Computed values

the transition state of the gas-phase abstraction Ru(cymene)(chd) + OH → Ru(cyclo[C(CH(CH2)(CH3))CHCHC(CH3)CHCH])(chd) + H2O, doublet path; chd: 1,3-cyclohexadiene, cymene: p-cymene
functional: ωB97X-D3(BJ)
C-H distance (breaking bond): 1.21 Å
C-H Mayer bond order (breaking bond): 0.70
O-H distance (forming bond): 1.34 Å
O-H Mayer bond order (forming bond): 0.36

transition state of the gas-phase abstraction Ni(EtCp)2 + CH3 → Ni(cyclo[C(CHCH3)CHCHCHCH])(EtCp) + CH4, doublet reaction channel
functional: ωB97X-D3(BJ)
remark: spin-contaminated
C-H distance (breaking bond): 1.25 Å
C-H Mayer bond order (breaking bond): 0.60
C-H distance (forming bond): 1.48 Å
C-H Mayer bond order (forming bond): 0.45

the transition state of the gas-phase abstraction Sc(acac)3 + CH3 → Sc(CH3C(O)CHC(CH2)O)(acac)2 + CH4, doublet path; acac: acetylacetonate
functional: ωB97X-D3(BJ)
C-H distance (breaking bond): 1.29 Å
C-H Mayer bond order (breaking bond): 0.56
C-H distance (forming bond): 1.40 Å
C-H Mayer bond order (forming bond): 0.49

transition state of the gas-phase abstraction Pt(CH3)3Cp + NH2 → Pt(CH2)(CH3)2Cp + NH3, doublet reaction channel
functional: ωB97X-D3(BJ)
C-H distance (breaking bond): 1.28 Å
C-H Mayer bond order (breaking bond): 0.62
N-H distance (forming bond): 1.33 Å
N-H Mayer bond order (forming bond): 0.47

reactant complex of the gas-phase abstraction Ru(cymene)(tmm) + F → Ru(cyclo[C(CH(CH3)2)CHCHC(CH2)CHCH])(tmm) + HF, doublet; cymene: p-cymene, tmm: trimethylenemethane
functional: ωB97X-D3(BJ)
C-H distance (bond that the reaction breaks): 1.10 Å
C-H Mayer bond order (bond that the reaction breaks): 0.94
F-H distance (bond that the reaction forms): 2.43 Å
F-H Mayer bond order (bond that the reaction forms): 0.02

reactant complex (RC) for the abstraction Al(CH3)2Cl(g) + Br(g) → Al(CH2)(CH3)Cl(g) + HBr(g), S = 1/2
functional: ωB97X-D3(BJ)
C-H distance (bond that the reaction breaks): 1.09 Å
C-H Mayer bond order (bond that the reaction breaks): 0.94
Br-H distance (bond that the reaction forms): 3.36 Å
Br-H Mayer bond order (bond that the reaction forms): 0.00

gas-phase abstraction Ru(PhEt)(chd) + F → Ru(cyclo[C(CHCH3)CHCHCHCHCH])(chd) + HF, PhEt: ethylbenzene, chd: 1,3-cyclohexadiene
functional: ωB97X-D3(BJ)
C-H distance (reacting bond in the first reactant): 1.10 Å
C-H Mayer bond order (reacting bond in the first reactant): 0.94
Hirshfeld charge on the Ru in the first reactant: 0.32 e
Hirshfeld charge on the C at the reaction site in the first reactant: -0.07 e

the transition state of the gas-phase abstraction Ti(N(CH3)2)2Cl2 + CH3 → Ti(CH3NCH2)(N(CH3)2)Cl2 + CH4, doublet path
functional: ωB97X-D3(BJ)
C-H distance (breaking bond): 1.27 Å
C-H Mayer bond order (breaking bond): 0.60
C-H distance (forming bond): 1.46 Å
C-H Mayer bond order (forming bond): 0.43

transition state on the gas-phase abstraction pathway from SiCl(CH3)3 + Cl to SiCl(CH2)(CH3)2 + HCl, doublet reaction channel
functional: ωB97X-D3(BJ)
C-H distance (breaking bond): 1.40 Å
C-H Mayer bond order (breaking bond): 0.41
Cl-H distance (forming bond): 1.47 Å
Cl-H Mayer bond order (forming bond): 0.61